DFT results

Crystal	System	Method	Remark	Binding energy (positive if bound) relative to interstitial H 6.8 Å into the 4H-SiC (Fermi level at the VBM of 4H-SiC) [eV]
P on C's site with added H near the interface of SiO2 on 4H-SiC(11-20)	2.1 Å into the 4H-SiC from interface 1	r²SCAN	one site in one model; includes a wider rearrangement of the stack; not checked against measurements	1.52